First-principles data

AlZrTaO6 (100) [P4_2nm] (7.0 Å thick) was studied in MACE-MPA-0 (machine-learned potential), where its surface energy equals 1.0 J/m2.
Within DFT-PBEsol, Ca6AgGa5 (010) [Cmmm] (15.3 Å thick) is found to have a surface energy of 0.8 J/m2.
HfSb2 (010) [Pnnm] (3.7 Å thick) was studied in DFT (r2SCAN), where its surface energy equals 0.8 J/m2.
TiVGe (100) [Pnma] (13.2 Å thick) was studied in rMS-RPBEl (remark: doubtful: it includes the strain energy of another functional's geometry), where its surface energy equals 2.8 J/m2.